Computed values

| Compound | Symmetry | Theory | Density of electronic states at εF [per eV per atom] |
|---|---|---|---|
| AgPt9Pd2 | P4/mmm | r2SCAN | 1.41 |
| Au5Sc4La | P4/mmm | r2SCAN | 0.60 |
| Zn6HfY2 | P6/mmm | r2SCAN | 0.51 |
| AlAgCa2 | P4/mmm | r2SCAN | 0.60 |
| Ni14MgY3 | R3m | r2SCAN | 0.79 |
| NiPTe | Pmn21 | r2SCAN | 0.54 |
| Al3CuCo2 | P4/mmm | r2SCAN | 0.24 |
| AlCu2Yb2 | Immm | r2SCAN | 0.85 |
| Al6Ta10B | P-31m | r2SCAN | 0.59 |
| Mg2Pd2Pt4B | I4/mmm | r2SCAN | 0.38 |
| Zn4AuPt3Ba2 | P-4m2 | r2SCAN | 0.32 |
| ZnNi7As2 | I4/mmm | r2SCAN | 0.49 |